Relaxed structures from a DFT study of these cases:
- a 2-atom Ni cluster on W(110), with half a layer of O in threefold hollows (2×1)
- a single Ni adatom on W(110), with half a layer of O in threefold hollows (2×1)
- a 3-atom Ni cluster on W(110), with half a layer of O in threefold hollows (2×1)
- a 4-atom Ni cluster on W(110), with half a layer of O in threefold hollows (2×1)
- a 5-atom Ni cluster on W(110), with half a layer of O in threefold hollows (2×1)
- a 6-atom Ni cluster on W(110), with half a layer of O in threefold hollows (2×1)

They can include metastable forms and reference structures, such as a clean host or a free molecule. Learned potentials proposed many of the starting structures, and made any amorphous part.

A slab (NiO8W64), relaxed in r2SCAN+rVV10 with the first 32 atoms held:
73
Lattice="10.9511 0 0 -3.6504 10.3248 0 0 0 26.4" pbc="T T F"
W 0.913 1.291 2
W 3.65 1.291 2
W 6.388 1.291 2
W 9.126 1.291 2
W 0 3.872 2
W 2.738 3.872 2
W 5.476 3.872 2
W 8.213 3.872 2
W -0.913 6.453 2
W 1.825 6.453 2
W 4.563 6.453 2
W 7.301 6.453 2
W -1.825 9.034 2
W 0.913 9.034 2
W 3.65 9.034 2
W 6.388 9.034 2
W 0 0 4.235
W 2.738 0 4.235
W 5.476 0 4.235
W 8.213 0 4.235
W -0.913 2.581 4.235
W 1.825 2.581 4.235
W 4.563 2.581 4.235
W 7.301 2.581 4.235
W -1.825 5.162 4.235
W 0.913 5.162 4.235
W 3.65 5.162 4.235
W 6.388 5.162 4.235
W -2.738 7.744 4.235
W 0 7.744 4.235
W 2.738 7.744 4.235
W 5.476 7.744 4.235
W 0.905 1.296 6.498
W 3.634 1.302 6.466
W 6.375 1.304 6.5
W 9.107 1.302 6.451
W -0.017 3.87 6.478
W 2.715 3.886 6.471
W 5.456 3.888 6.5
W 8.191 3.88 6.452
W -0.921 6.458 6.5
W 1.811 6.463 6.485
W 4.553 6.468 6.507
W 7.284 6.465 6.457
W -1.83 9.039 6.5
W 0.897 9.041 6.465
W 6.375 9.049 6.458
W 3.653 9.059 6.479
W 9.931 2.654 8.647
W 5.389 0.076 8.667
W 10.856 0.084 8.659
W 1.832 2.547 8.717
W 7.312 2.562 8.714
W 4.455 2.692 8.668
W 0.89 5.098 8.728
W 6.392 5.147 8.711
W 3.543 5.247 8.729
W 9.019 5.244 8.651
W 0.028 7.704 8.737
W 5.495 7.733 8.71
W 8.128 7.825 8.664
W 2.661 7.873 8.68
W -0.889 10.287 8.721
W 4.577 10.311 8.707
O 1.338 0.894 9.854
O 6.798 0.919 9.855
O 0.391 3.44 9.867
O 5.901 3.494 9.86
O -0.55 6.036 9.883
O 5.029 6.091 9.881
O -1.399 8.65 9.869
O 4.136 8.695 9.885
Ni 2.04 6.412 10.458

A slab (NiO8W64), relaxed in r2SCAN+rVV10 with the first 32 atoms held:
73
Lattice="10.9511 0 0 -3.6504 10.3248 0 0 0 26.4" pbc="T T F"
W 0.913 1.291 2
W 3.65 1.291 2
W 6.388 1.291 2
W 9.126 1.291 2
W 0 3.872 2
W 2.738 3.872 2
W 5.476 3.872 2
W 8.213 3.872 2
W -0.913 6.453 2
W 1.825 6.453 2
W 4.563 6.453 2
W 7.301 6.453 2
W -1.825 9.034 2
W 0.913 9.034 2
W 3.65 9.034 2
W 6.388 9.034 2
W 0 0 4.235
W 2.738 0 4.235
W 5.476 0 4.235
W 8.213 0 4.235
W -0.913 2.581 4.235
W 1.825 2.581 4.235
W 4.563 2.581 4.235
W 7.301 2.581 4.235
W -1.825 5.162 4.235
W 0.913 5.162 4.235
W 3.65 5.162 4.235
W 6.388 5.162 4.235
W -2.738 7.744 4.235
W 0 7.744 4.235
W 2.738 7.744 4.235
W 5.476 7.744 4.235
W 0.915 1.315 6.479
W 3.637 1.306 6.458
W 6.383 1.296 6.499
W 9.111 1.298 6.465
W -0.013 3.885 6.5
W 2.719 3.884 6.451
W 5.468 3.877 6.498
W 8.197 3.884 6.466
W -0.932 6.47 6.5
W 1.803 6.462 6.452
W 4.546 6.452 6.478
W 7.278 6.468 6.471
W -1.835 9.05 6.507
W 0.895 9.047 6.457
W 3.642 9.04 6.5
W 6.374 9.045 6.485
W 3.543 5.237 8.646
W 5.391 0.083 8.664
W 10.874 0.131 8.679
W 7.324 2.545 8.721
W 1.84 2.568 8.707
W 4.468 2.665 8.66
W 9.953 2.659 8.667
W 0.924 5.144 8.713
W 6.394 5.13 8.717
W 9.018 5.275 8.668
W 0.005 7.729 8.711
W 5.454 7.682 8.729
W 2.631 7.826 8.65
W 8.107 7.829 8.729
W -0.893 10.315 8.71
W 4.59 10.287 8.737
O 6.815 0.909 9.87
O 1.399 0.952 9.884
O 0.411 3.501 9.855
O 5.901 3.477 9.854
O 4.953 6.022 9.867
O -0.486 6.076 9.86
O 4.012 8.618 9.884
O -1.358 8.674 9.881
Ni 6.61 8.991 10.458

A slab (NiO8W64), relaxed in RPBE with the first 32 atoms held:
73
Lattice="10.9511 0 0 -3.6504 10.3248 0 0 0 26.4" pbc="T T F"
W 0.913 1.291 2
W 3.65 1.291 2
W 6.388 1.291 2
W 9.126 1.291 2
W 0 3.872 2
W 2.738 3.872 2
W 5.476 3.872 2
W 8.213 3.872 2
W -0.913 6.453 2
W 1.825 6.453 2
W 4.563 6.453 2
W 7.301 6.453 2
W -1.825 9.034 2
W 0.913 9.034 2
W 3.65 9.034 2
W 6.388 9.034 2
W 0 0 4.235
W 2.738 0 4.235
W 5.476 0 4.235
W 8.213 0 4.235
W -0.913 2.581 4.235
W 1.825 2.581 4.235
W 4.563 2.581 4.235
W 7.301 2.581 4.235
W -1.825 5.162 4.235
W 0.913 5.162 4.235
W 3.65 5.162 4.235
W 6.388 5.162 4.235
W -2.738 7.744 4.235
W 0 7.744 4.235
W 2.738 7.744 4.235
W 5.476 7.744 4.235
W 0.904 1.296 6.545
W 3.631 1.303 6.511
W 6.374 1.302 6.547
W 9.106 1.303 6.493
W -0.017 3.871 6.525
W 2.713 3.888 6.52
W 5.453 3.887 6.548
W 8.189 3.88 6.493
W -0.921 6.458 6.547
W 1.81 6.464 6.535
W 7.282 6.466 6.499
W -1.83 9.038 6.547
W 0.897 9.042 6.513
W 3.651 9.055 6.527
W 6.373 9.05 6.501
W 4.552 6.467 6.555
W 10.851 0.088 8.743
W 9.927 2.664 8.729
W 9.012 5.245 8.732
W 8.12 7.832 8.745
W 5.381 0.081 8.751
W 1.817 2.56 8.805
W 7.299 2.568 8.796
W 4.45 2.692 8.753
W 0.882 5.118 8.826
W 6.384 5.154 8.794
W 3.543 5.252 8.823
W 0.012 7.716 8.827
W 5.483 7.74 8.793
W 2.652 7.867 8.773
W -0.903 10.299 8.806
W 4.566 10.316 8.791
O 1.332 0.903 9.981
O 6.796 0.922 9.98
O 0.382 3.447 9.997
O 5.898 3.498 9.985
O -0.578 6.042 10.007
O 5.041 6.1 10.012
O -1.407 8.661 9.996
O 4.14 8.704 10.012
Ni 2.076 6.397 10.627

A slab (Ni2O8W64), relaxed in r2SCAN+rVV10 with the first 32 atoms held:
74
Lattice="10.9511 0 0 -3.6504 10.3248 0 0 0 26.4" pbc="T T F"
W 0.913 1.291 2
W 3.65 1.291 2
W 6.388 1.291 2
W 9.126 1.291 2
W 0 3.872 2
W 2.738 3.872 2
W 5.476 3.872 2
W 8.213 3.872 2
W -0.913 6.453 2
W 1.825 6.453 2
W 4.563 6.453 2
W 7.301 6.453 2
W -1.825 9.034 2
W 0.913 9.034 2
W 3.65 9.034 2
W 6.388 9.034 2
W 0 0 4.235
W 2.738 0 4.235
W 5.476 0 4.235
W 8.213 0 4.235
W -0.913 2.581 4.235
W 1.825 2.581 4.235
W 4.563 2.581 4.235
W 7.301 2.581 4.235
W -1.825 5.162 4.235
W 0.913 5.162 4.235
W 3.65 5.162 4.235
W 6.388 5.162 4.235
W -2.738 7.744 4.235
W 0 7.744 4.235
W 2.738 7.744 4.235
W 5.476 7.744 4.235
W 9.101 1.299 6.444
W 8.19 3.879 6.448
W 6.377 9.051 6.446
W 0.898 1.284 6.478
W 3.629 1.306 6.478
W 6.364 1.311 6.502
W -0.016 3.863 6.479
W 2.719 3.887 6.498
W 5.455 3.892 6.508
W -0.916 6.45 6.499
W 1.815 6.457 6.492
W 4.569 6.485 6.479
W 7.293 6.467 6.453
W -1.826 9.032 6.497
W 0.899 9.04 6.471
W 3.646 9.062 6.482
W 10.847 0.064 8.646
W 9.919 2.65 8.636
W 9.039 5.239 8.649
W 5.378 0.106 8.67
W 1.798 2.475 8.728
W 7.295 2.572 8.708
W 4.436 2.704 8.74
W 6.404 5.16 8.703
W 3.601 5.328 8.728
W 0.045 7.678 8.744
W 5.5 7.753 8.693
W 8.138 7.822 8.656
W 2.682 7.879 8.689
W -0.891 10.265 8.718
W 4.573 10.322 8.705
W 0.909 5.065 8.755
O 1.307 0.828 9.863
O 6.8 0.926 9.861
O 0.343 3.374 9.897
O 5.931 3.515 9.884
O -0.534 6.014 9.895
O 5.113 6.148 9.899
O -1.384 8.624 9.864
O 4.135 8.709 9.882
Ni 2.743 3.973 10.44
Ni 2.043 6.391 10.465

A slab (Ni2O8W64), relaxed in RPBE with the first 32 atoms held:
74
Lattice="10.9511 0 0 -3.6504 10.3248 0 0 0 26.4" pbc="T T F"
W 0.913 1.291 2
W 3.65 1.291 2
W 6.388 1.291 2
W 9.126 1.291 2
W 0 3.872 2
W 2.738 3.872 2
W 5.476 3.872 2
W 8.213 3.872 2
W -0.913 6.453 2
W 1.825 6.453 2
W 4.563 6.453 2
W 7.301 6.453 2
W -1.825 9.034 2
W 0.913 9.034 2
W 3.65 9.034 2
W 6.388 9.034 2
W 0 0 4.235
W 2.738 0 4.235
W 5.476 0 4.235
W 8.213 0 4.235
W -0.913 2.581 4.235
W 1.825 2.581 4.235
W 4.563 2.581 4.235
W 7.301 2.581 4.235
W -1.825 5.162 4.235
W 0.913 5.162 4.235
W 3.65 5.162 4.235
W 6.388 5.162 4.235
W -2.738 7.744 4.235
W 0 7.744 4.235
W 2.738 7.744 4.235
W 5.476 7.744 4.235
W 0.898 1.289 6.526
W 3.626 1.308 6.525
W 6.362 1.308 6.548
W 9.101 1.299 6.482
W -0.014 3.869 6.529
W 8.189 3.88 6.487
W -0.916 6.451 6.546
W 1.814 6.459 6.542
W 4.563 6.479 6.53
W 7.289 6.468 6.495
W -1.828 9.034 6.545
W 0.897 9.041 6.517
W 3.645 9.056 6.53
W 6.374 9.052 6.487
W 2.718 3.887 6.551
W 5.455 3.89 6.554
W 10.844 0.078 8.727
W 9.917 2.655 8.714
W 9.028 5.245 8.73
W 8.128 7.833 8.737
W 5.372 0.106 8.753
W 1.792 2.516 8.829
W 7.291 2.577 8.787
W 4.447 2.697 8.836
W 6.395 5.164 8.784
W 3.582 5.301 8.831
W 0.024 7.697 8.832
W 5.487 7.752 8.777
W 2.665 7.864 8.779
W -0.909 10.288 8.805
W 4.562 10.322 8.785
W 0.897 5.1 8.857
O 1.299 0.848 9.992
O 6.801 0.924 9.982
O 0.31 3.396 10.017
O 5.952 3.519 10.014
O -0.57 6.03 10.019
O 5.125 6.152 10.027
O -1.396 8.643 9.991
O 4.133 8.71 10.004
Ni 2.884 3.881 10.652
Ni 2.113 6.367 10.651

A slab (Ni3O8W64), relaxed in r2SCAN+rVV10 with the first 32 atoms held:
75
Lattice="10.9511 0 0 -3.6504 10.3248 0 0 0 26.4" pbc="T T F"
W 0.913 1.291 2
W 3.65 1.291 2
W 6.388 1.291 2
W 9.126 1.291 2
W 0 3.872 2
W 2.738 3.872 2
W 5.476 3.872 2
W 8.213 3.872 2
W -0.913 6.453 2
W 1.825 6.453 2
W 4.563 6.453 2
W 7.301 6.453 2
W -1.825 9.034 2
W 0.913 9.034 2
W 3.65 9.034 2
W 6.388 9.034 2
W 0 0 4.235
W 2.738 0 4.235
W 5.476 0 4.235
W 8.213 0 4.235
W -0.913 2.581 4.235
W 1.825 2.581 4.235
W 4.563 2.581 4.235
W 7.301 2.581 4.235
W -1.825 5.162 4.235
W 0.913 5.162 4.235
W 3.65 5.162 4.235
W 6.388 5.162 4.235
W -2.738 7.744 4.235
W 0 7.744 4.235
W 2.738 7.744 4.235
W 5.476 7.744 4.235
W 3.643 1.308 6.443
W 2.72 3.885 6.439
W 1.8 6.458 6.439
W 0.899 9.044 6.443
W 0.911 1.328 6.48
W 6.39 1.282 6.498
W 9.116 1.295 6.496
W -0.018 3.905 6.488
W 5.467 3.859 6.479
W 8.196 3.882 6.487
W 4.548 6.44 6.479
W -0.941 6.478 6.51
W 7.282 6.468 6.507
W 3.641 9.019 6.477
W 6.375 9.042 6.503
W -1.827 9.071 6.479
W 5.398 0.073 8.645
W 4.475 2.645 8.645
W 3.534 5.224 8.638
W 2.638 7.803 8.632
W 2.762 0.018 8.684
W -0.038 0.157 8.725
W 7.338 2.495 8.747
W 1.842 2.597 8.691
W 9.964 2.733 8.7
W 6.369 5.034 8.734
W 0.905 5.165 8.7
W 9.004 5.282 8.745
W 0.008 7.746 8.698
W -2.792 7.95 8.742
W 5.465 7.622 8.758
W 4.566 10.208 8.756
O 6.774 0.832 9.895
O 1.46 0.994 9.892
O 5.879 3.396 9.88
O 0.477 3.546 9.887
O 4.91 5.936 9.903
O -0.47 6.106 9.883
O 3.999 8.53 9.898
O -1.272 8.737 9.904
Ni 7.259 6.603 10.42
Ni 9.394 1.157 10.461
Ni 6.521 9.043 10.487

A slab (Ni3O8W64), relaxed in r2SCAN+rVV10 with the first 32 atoms held:
75
Lattice="10.9511 0 0 -3.6504 10.3248 0 0 0 26.4" pbc="T T F"
W 0.913 1.291 2
W 3.65 1.291 2
W 6.388 1.291 2
W 9.126 1.291 2
W 0 3.872 2
W 2.738 3.872 2
W 5.476 3.872 2
W 8.213 3.872 2
W -0.913 6.453 2
W 1.825 6.453 2
W 4.563 6.453 2
W 7.301 6.453 2
W -1.825 9.034 2
W 0.913 9.034 2
W 3.65 9.034 2
W 6.388 9.034 2
W 0 0 4.235
W 2.738 0 4.235
W 5.476 0 4.235
W 8.213 0 4.235
W -0.913 2.581 4.235
W 1.825 2.581 4.235
W 4.563 2.581 4.235
W 7.301 2.581 4.235
W -1.825 5.162 4.235
W 0.913 5.162 4.235
W 3.65 5.162 4.235
W 6.388 5.162 4.235
W -2.738 7.744 4.235
W 0 7.744 4.235
W 2.738 7.744 4.235
W 5.476 7.744 4.235
W 9.108 1.304 6.439
W 8.188 3.877 6.439
W 7.287 6.463 6.443
W 6.381 9.051 6.442
W 0.904 1.277 6.478
W 3.632 1.301 6.485
W 6.371 1.325 6.486
W -0.013 3.857 6.479
W 2.72 3.888 6.506
W 5.447 3.897 6.51
W -0.921 6.437 6.478
W 1.812 6.462 6.502
W 4.561 6.491 6.478
W -1.822 9.024 6.499
W 0.904 9.039 6.495
W 3.65 9.072 6.48
W 10.863 0.061 8.645
W 9.921 2.639 8.638
W 9.023 5.219 8.633
W 8.135 7.813 8.644
W 8.229 0.018 8.692
W 5.403 0.16 8.696
W 1.806 2.446 8.733
W 7.292 2.586 8.7
W 4.44 2.7 8.745
W 6.394 5.165 8.698
W 3.592 5.375 8.739
W 5.499 7.763 8.684
W 2.7 7.905 8.726
W -0.872 10.232 8.749
W 0.9 5.031 8.757
W 0.002 7.615 8.757
O 1.317 0.812 9.879
O 6.866 0.969 9.887
O 0.346 3.348 9.902
O 5.916 3.527 9.884
O -0.565 5.942 9.899
O 5.114 6.157 9.904
O -1.437 8.568 9.897
O 4.196 8.739 9.892
Ni 2.7 4.02 10.416
Ni 1.94 6.471 10.477
Ni 1.162 8.918 10.452

A slab (Ni3O8W64), relaxed in r2SCAN+rVV10 with the first 32 atoms held:
75
Lattice="10.9511 0 0 -3.6504 10.3248 0 0 0 26.4" pbc="T T F"
W 0.913 1.291 2
W 3.65 1.291 2
W 6.388 1.291 2
W 9.126 1.291 2
W 0 3.872 2
W 2.738 3.872 2
W 5.476 3.872 2
W 8.213 3.872 2
W -0.913 6.453 2
W 1.825 6.453 2
W 4.563 6.453 2
W 7.301 6.453 2
W -1.825 9.034 2
W 0.913 9.034 2
W 3.65 9.034 2
W 6.388 9.034 2
W 0 0 4.235
W 2.738 0 4.235
W 5.476 0 4.235
W 8.213 0 4.235
W -0.913 2.581 4.235
W 1.825 2.581 4.235
W 4.563 2.581 4.235
W 7.301 2.581 4.235
W -1.825 5.162 4.235
W 0.913 5.162 4.235
W 3.65 5.162 4.235
W 6.388 5.162 4.235
W -2.738 7.744 4.235
W 0 7.744 4.235
W 2.738 7.744 4.235
W 5.476 7.744 4.235
W 8.187 3.886 6.439
W 1.798 6.431 6.447
W 0.918 1.29 6.496
W 3.656 1.289 6.477
W 6.394 1.311 6.501
W 9.116 1.311 6.451
W -0.014 3.862 6.482
W 2.721 3.876 6.477
W 5.456 3.891 6.504
W -0.933 6.435 6.463
W 4.543 6.468 6.514
W 7.267 6.474 6.463
W -1.826 9.033 6.492
W 0.901 9.047 6.468
W 3.66 9.066 6.497
W 6.371 9.051 6.467
W -0.034 0.105 8.649
W 9.947 2.665 8.641
W 9.005 5.224 8.625
W 2.586 7.779 8.595
W 8.282 0.032 8.728
W 1.867 2.535 8.721
W 7.32 2.595 8.707
W 4.483 2.661 8.662
W 0.904 5.065 8.74
W 6.379 5.176 8.717
W -0.028 7.618 8.69
W 8.113 7.847 8.653
W -0.843 10.274 8.732
W 5.468 0.065 8.765
W 3.543 5.275 8.753
W 5.52 7.798 8.794
O 5.89 3.521 9.849
O 1.383 0.884 9.865
O 6.925 1.042 9.929
O 0.411 3.418 9.869
O -0.58 5.953 9.875
O 5.009 6.103 9.912
O -1.349 8.608 9.919
O 4.91 9.03 10.289
Ni 1.898 6.654 10.485
Ni 0.774 8.984 10.51
Ni 3.097 8.934 10.561

A slab (Ni3O8W64, net moment 2.6 μB), relaxed in r2SCAN+rVV10 with the first 32 atoms held:
75
Lattice="10.9511 0 0 -3.6504 10.3248 0 0 0 26.4" pbc="T T F"
W 0.913 1.291 2
W 3.65 1.291 2
W 6.388 1.291 2
W 9.126 1.291 2
W 0 3.872 2
W 2.738 3.872 2
W 5.476 3.872 2
W 8.213 3.872 2
W -0.913 6.453 2
W 1.825 6.453 2
W 4.563 6.453 2
W 7.301 6.453 2
W -1.825 9.034 2
W 0.913 9.034 2
W 3.65 9.034 2
W 6.388 9.034 2
W 0 0 4.235
W 2.738 0 4.235
W 5.476 0 4.235
W 8.213 0 4.235
W -0.913 2.581 4.235
W 1.825 2.581 4.235
W 4.563 2.581 4.235
W 7.301 2.581 4.235
W -1.825 5.162 4.235
W 0.913 5.162 4.235
W 3.65 5.162 4.235
W 6.388 5.162 4.235
W -2.738 7.744 4.235
W 0 7.744 4.235
W 2.738 7.744 4.235
W 5.476 7.744 4.235
W 7.277 6.458 6.447
W 0.907 1.297 6.501
W 3.631 1.299 6.466
W 6.391 1.316 6.481
W 9.113 1.308 6.459
W -0.009 3.881 6.503
W 2.719 3.883 6.466
W 5.463 3.883 6.499
W 8.196 3.884 6.456
W -0.929 6.453 6.482
W 1.804 6.468 6.47
W 4.544 6.466 6.498
W -1.833 9.042 6.5
W 0.901 9.048 6.472
W 6.372 9.048 6.454
W 3.643 9.052 6.505
W 8.094 7.82 8.633
W 5.393 0.123 8.668
W 10.87 0.085 8.66
W 1.844 2.548 8.724
W 7.315 2.559 8.71
W 4.47 2.661 8.669
W 9.944 2.666 8.663
W 0.913 5.143 8.724
W 6.4 5.135 8.714
W 9.01 5.244 8.653
W 3.538 5.264 8.665
W 0 7.725 8.697
W 5.483 7.718 8.705
W 2.645 7.831 8.718
W 4.587 10.31 8.711
W -0.878 10.285 8.76
O 1.35 0.907 9.875
O 6.867 0.927 9.882
O 0.432 3.488 9.858
O 5.887 3.492 9.857
O -0.525 6.039 9.941
O 4.989 6.066 9.857
O -1.492 8.551 9.941
O 4.131 8.671 9.881
Ni 1.272 8.958 10.584
Ni -0.36 7.518 11.288
Ni 0.913 8.568 12.759

A slab (Ni3O8W64), relaxed in RPBE with the first 32 atoms held:
75
Lattice="10.9511 0 0 -3.6504 10.3248 0 0 0 26.4" pbc="T T F"
W 0.913 1.291 2
W 3.65 1.291 2
W 6.388 1.291 2
W 9.126 1.291 2
W 0 3.872 2
W 2.738 3.872 2
W 5.476 3.872 2
W 8.213 3.872 2
W -0.913 6.453 2
W 1.825 6.453 2
W 4.563 6.453 2
W 7.301 6.453 2
W -1.825 9.034 2
W 0.913 9.034 2
W 3.65 9.034 2
W 6.388 9.034 2
W 0 0 4.235
W 2.738 0 4.235
W 5.476 0 4.235
W 8.213 0 4.235
W -0.913 2.581 4.235
W 1.825 2.581 4.235
W 4.563 2.581 4.235
W 7.301 2.581 4.235
W -1.825 5.162 4.235
W 0.913 5.162 4.235
W 3.65 5.162 4.235
W 6.388 5.162 4.235
W -2.738 7.744 4.235
W 0 7.744 4.235
W 2.738 7.744 4.235
W 5.476 7.744 4.235
W 0.908 1.322 6.529
W 3.64 1.308 6.483
W 6.389 1.284 6.545
W 9.115 1.296 6.548
W -0.019 3.901 6.533
W 2.718 3.885 6.477
W 5.466 3.862 6.525
W 8.193 3.883 6.536
W 4.55 6.445 6.528
W 1.799 6.46 6.479
W 0.896 9.044 6.482
W 3.642 9.023 6.528
W -1.833 9.067 6.528
W -0.941 6.475 6.557
W 7.28 6.468 6.558
W 6.372 9.044 6.558
W 5.389 0.076 8.722
W 4.471 2.653 8.723
W 3.529 5.226 8.714
W 2.631 7.81 8.713
W 2.752 0.018 8.767
W -0.05 0.154 8.827
W 7.322 2.51 8.838
W 1.832 2.599 8.772
W 9.957 2.734 8.787
W 6.358 5.06 8.827
W 0.896 5.169 8.78
W 9.006 5.285 8.841
W 0 7.75 8.779
W -2.805 7.933 8.836
W 5.457 7.64 8.861
W 4.557 10.225 8.86
O 6.745 0.837 10.02
O 1.473 1.002 10.02
O 5.868 3.41 10.005
O 0.486 3.552 10.01
O 4.875 5.942 10.022
O -0.456 6.112 10.013
O 3.968 8.538 10.029
O -1.261 8.741 10.031
Ni 9.397 1.191 10.629
Ni 7.351 6.548 10.604
Ni 6.561 9.035 10.661

A slab (Ni3O8W64), relaxed in RPBE with the first 32 atoms held:
75
Lattice="10.9511 0 0 -3.6504 10.3248 0 0 0 26.4" pbc="T T F"
W 0.913 1.291 2
W 3.65 1.291 2
W 6.388 1.291 2
W 9.126 1.291 2
W 0 3.872 2
W 2.738 3.872 2
W 5.476 3.872 2
W 8.213 3.872 2
W -0.913 6.453 2
W 1.825 6.453 2
W 4.563 6.453 2
W 7.301 6.453 2
W -1.825 9.034 2
W 0.913 9.034 2
W 3.65 9.034 2
W 6.388 9.034 2
W 0 0 4.235
W 2.738 0 4.235
W 5.476 0 4.235
W 8.213 0 4.235
W -0.913 2.581 4.235
W 1.825 2.581 4.235
W 4.563 2.581 4.235
W 7.301 2.581 4.235
W -1.825 5.162 4.235
W 0.913 5.162 4.235
W 3.65 5.162 4.235
W 6.388 5.162 4.235
W -2.738 7.744 4.235
W 0 7.744 4.235
W 2.738 7.744 4.235
W 5.476 7.744 4.235
W 0.919 1.29 6.543
W 3.656 1.288 6.525
W 6.393 1.307 6.549
W 9.114 1.311 6.493
W -0.013 3.865 6.529
W 2.719 3.877 6.522
W 8.188 3.886 6.478
W -0.932 6.441 6.512
W 1.798 6.435 6.499
W 7.262 6.472 6.501
W -1.825 9.034 6.538
W 0.901 9.048 6.519
W 3.656 9.062 6.547
W 6.367 9.051 6.513
W 5.455 3.888 6.551
W 4.539 6.468 6.56
W -0.038 0.119 8.726
W 4.48 2.666 8.747
W 9.949 2.672 8.722
W 9.001 5.231 8.704
W 2.582 7.781 8.701
W 8.103 7.843 8.727
W 8.276 0.038 8.818
W 1.857 2.546 8.807
W 7.312 2.6 8.786
W 0.894 5.082 8.831
W 6.369 5.183 8.796
W 3.544 5.267 8.844
W -0.042 7.641 8.788
W -0.848 10.28 8.828
W 5.469 0.056 8.862
W 5.51 7.806 8.889
O 1.382 0.89 9.991
O 0.407 3.428 9.996
O 5.896 3.526 9.972
O -0.601 5.963 9.995
O 5.022 6.104 10.043
O -1.406 8.607 10.029
O 6.937 1.06 10.057
O 5.036 9.075 10.431
Ni 2.014 6.593 10.659
Ni 3.197 8.914 10.714
Ni 0.845 8.973 10.685

A slab (Ni4O8W64), relaxed in r2SCAN+rVV10 with the first 32 atoms held:
76
Lattice="10.9511 0 0 -3.6504 10.3248 0 0 0 26.4" pbc="T T F"
W 0.913 1.291 2
W 3.65 1.291 2
W 6.388 1.291 2
W 9.126 1.291 2
W 0 3.872 2
W 2.738 3.872 2
W 5.476 3.872 2
W 8.213 3.872 2
W -0.913 6.453 2
W 1.825 6.453 2
W 4.563 6.453 2
W 7.301 6.453 2
W -1.825 9.034 2
W 0.913 9.034 2
W 3.65 9.034 2
W 6.388 9.034 2
W 0 0 4.235
W 2.738 0 4.235
W 5.476 0 4.235
W 8.213 0 4.235
W -0.913 2.581 4.235
W 1.825 2.581 4.235
W 4.563 2.581 4.235
W 7.301 2.581 4.235
W -1.825 5.162 4.235
W 0.913 5.162 4.235
W 3.65 5.162 4.235
W 6.388 5.162 4.235
W -2.738 7.744 4.235
W 0 7.744 4.235
W 2.738 7.744 4.235
W 5.476 7.744 4.235
W 9.117 1.311 6.445
W 8.193 3.891 6.435
W 0.919 1.287 6.496
W 3.659 1.289 6.501
W 6.394 1.32 6.501
W -0.009 3.859 6.483
W 2.725 3.872 6.485
W 5.463 3.901 6.492
W -0.93 6.436 6.468
W 1.799 6.432 6.456
W 4.538 6.472 6.514
W 7.265 6.471 6.452
W -1.833 9.022 6.471
W 6.367 9.046 6.456
W 0.899 9.05 6.48
W 3.654 9.067 6.494
W 10.91 0.101 8.632
W 9.963 2.667 8.64
W 9.009 5.224 8.627
W 2.584 7.802 8.61
W 8.105 7.832 8.634
W 8.28 0.035 8.72
W 7.328 2.611 8.696
W 4.503 2.701 8.697
W 0.914 5.051 8.745
W 6.378 5.185 8.709
W -0.03 7.609 8.707
W -0.886 10.233 8.737
W 5.49 0.089 8.798
W 1.883 2.517 8.751
W 3.548 5.272 8.756
W 5.509 7.794 8.785
O 1.326 0.843 9.889
O 6.991 1.069 9.939
O 0.416 3.415 9.882
O 5.952 3.558 9.876
O -0.576 5.94 9.878
O 5.003 6.109 9.913
O -1.406 8.549 9.904
O 4.948 9.043 10.288
Ni 3.93 1.153 10.486
Ni 1.877 6.671 10.489
Ni 0.828 9.015 10.532
Ni 3.148 8.922 10.582

A slab (Ni4O8W64, net moment 2.8 μB), relaxed in r2SCAN+rVV10 with the first 32 atoms held:
76
Lattice="10.9511 0 0 -3.6504 10.3248 0 0 0 26.4" pbc="T T F"
W 0.913 1.291 2
W 3.65 1.291 2
W 6.388 1.291 2
W 9.126 1.291 2
W 0 3.872 2
W 2.738 3.872 2
W 5.476 3.872 2
W 8.213 3.872 2
W -0.913 6.453 2
W 1.825 6.453 2
W 4.563 6.453 2
W 7.301 6.453 2
W -1.825 9.034 2
W 0.913 9.034 2
W 3.65 9.034 2
W 6.388 9.034 2
W 0 0 4.235
W 2.738 0 4.235
W 5.476 0 4.235
W 8.213 0 4.235
W -0.913 2.581 4.235
W 1.825 2.581 4.235
W 4.563 2.581 4.235
W 7.301 2.581 4.235
W -1.825 5.162 4.235
W 0.913 5.162 4.235
W 3.65 5.162 4.235
W 6.388 5.162 4.235
W -2.738 7.744 4.235
W 0 7.744 4.235
W 2.738 7.744 4.235
W 5.476 7.744 4.235
W 2.726 3.89 6.447
W 0.909 1.319 6.501
W 3.636 1.303 6.457
W 6.381 1.291 6.49
W 9.114 1.307 6.475
W 0 3.896 6.492
W 5.471 3.873 6.49
W 8.207 3.879 6.471
W 4.55 6.443 6.472
W -0.933 6.475 6.503
W 1.803 6.469 6.453
W 7.284 6.466 6.473
W 0.887 9.048 6.458
W 3.635 9.019 6.468
W 6.373 9.043 6.476
W -1.848 9.053 6.52
W 3.552 5.233 8.644
W 2.624 7.814 8.642
W 5.382 0.088 8.662
W 10.831 0.113 8.704
W 7.349 2.528 8.735
W 1.855 2.595 8.695
W 4.495 2.66 8.652
W 9.983 2.682 8.728
W 6.417 5.107 8.715
W 0.924 5.158 8.707
W 9.031 5.266 8.667
W 5.459 7.649 8.696
W -0.003 7.736 8.719
W 8.087 7.854 8.743
W 4.526 10.23 8.664
W -0.888 10.32 8.72
O 6.843 0.869 9.922
O 0.493 3.549 9.89
O 5.921 3.463 9.859
O 4.974 6.002 9.852
O -0.491 6.087 9.861
O 4.071 8.56 9.905
O -1.381 8.673 9.894
O 1.577 1.021 10.001
Ni 8.932 1.285 10.538
Ni 6.101 9.212 10.581
Ni 0.141 0.71 11.196
Ni 9.354 0.156 12.478
